{"formula": "Ba2CaSi2O7", "sg": "P-42_1m", "xc": "r2SCAN meta-GGA", "net magnetization [μ_B/atom]": 0.0}
{"formula": "Li7MgN3", "sg": "Amm2", "xc": "r2SCAN meta-GGA", "net magnetization [μ_B/atom]": 0.0}
{"formula": "Cs6Fe2O5", "sg": "C2/m", "xc": "r2SCAN+rVV10", "net magnetization [μ_B/atom]": 0.0}
{"formula": "Rb2HgPdF6", "sg": "P21/c", "xc": "r2SCAN meta-GGA", "net magnetization [μ_B/atom]": 0.0}
{"formula": "D022 MoNi3", "sg": "I4/mmm", "xc": "DFT (PBE)", "net magnetization [μ_B/atom]": 0.0}
{"formula": "lithium aluminum telluride (LiAlTe2)", "sg": "I-42d", "xc": "DFT-LDA", "net magnetization [μ_B/atom]": 0.0}
{"formula": "TmAu2Ge2", "sg": "I4/mmm", "xc": "r2SCAN meta-GGA", "remark": "4f moments left out", "net magnetization [μ_B/atom]": 0.0}
{"formula": "RhAl5", "sg": "I4/mcm", "xc": "DFT (PBE)", "net magnetization [μ_B/atom]": 0.0}
{"formula": "Rb3CrI5F", "sg": "Pm", "xc": "r2SCAN+rVV10", "net magnetization [μ_B/atom]": 0.0}
{"formula": "Ca2MgNi2", "sg": "P4/mbm", "xc": "r2SCAN meta-GGA", "net magnetization [μ_B/atom]": 0.0}
{"formula": "CsC8P", "sg": "Pnma", "xc": "r2SCAN+rVV10", "net magnetization [μ_B/atom]": 0.0}
{"formula": "LaNi3", "sg": "R-3m", "xc": "r2SCAN meta-GGA", "remark": "the magnetic order is undecided", "net magnetization [μ_B/atom]": 0.1}
{"formula": "CuCrCl4", "sg": "P1", "xc": "r2SCAN meta-GGA", "net magnetization [μ_B/atom]": 0.5}
{"formula": "CuSb2Xe4F20", "sg": "I-4", "xc": "r2SCAN+rVV10", "remark": "the magnetic order is undecided", "net magnetization [μ_B/atom]": 0.0}
{"formula": "Ba2SbCl", "sg": "Pnma", "xc": "r2SCAN meta-GGA", "net magnetization [μ_B/atom]": 0.0}
{"formula": "YMn3Al4O12", "sg": "Im-3", "xc": "r2SCAN+U", "net magnetization [μ_B/atom]": 0.0}
{"formula": "CdC2O4", "sg": "P21/c", "xc": "HSE06 hybrid DFT", "net magnetization [μ_B/atom]": 0.0}
{"formula": "cubic perovskite potassium nickel trifluoride", "xc": "r2SCAN+rVV10", "net magnetization [μ_B/atom]": 0.0}
{"formula": "La2InGe2", "sg": "P4/mbm", "xc": "r2SCAN meta-GGA", "net magnetization [μ_B/atom]": 0.0}
{"formula": "ordered As2Te0.5Se2.5", "sg": "P1", "xc": "r2SCAN+rVV10", "net magnetization [μ_B/atom]": 0.0}
{"formula": "K2AgAuCl6", "sg": "C2/m", "xc": "r2SCAN+rVV10", "net magnetization [μ_B/atom]": 0.0}
{"formula": "TlMgVO4", "sg": "P6_3", "xc": "r2SCAN meta-GGA", "net magnetization [μ_B/atom]": 0.0}
{"formula": "M-yttrium tantalate", "sg": "C2/c", "xc": "HSE06 hybrid DFT", "net magnetization [μ_B/atom]": 0.0}
{"formula": "ZrSe3", "sg": "P21/m", "xc": "r2SCAN+D3", "net magnetization [μ_B/atom]": 0.0}